DFT results

Q: What does r²SCAN+rVV10 give for Cl-for-Si substitution at the commensurate interface of tetragonal MoSi2(110) with two-layer graphene (ground-state site, one solute per 0.71 nm², 4:13 surface-cell ratio, relative rotation 13.9°, graphene under 2.1% and 1.8% strain) (remark: an idealized interface, with no sites tried inside the graphene)?
A: The minimum Cl-Si distance from the solute is 2.18 angstrom, the minimum Cl-Mo distance from the solute is 2.50 angstrom, the minimum Cl-C distance from the solute is 2.94 angstrom, the Bader charge of solute Cl is -0.79 e and the Voronoi volume of the Cl solute is 18.9 Å³.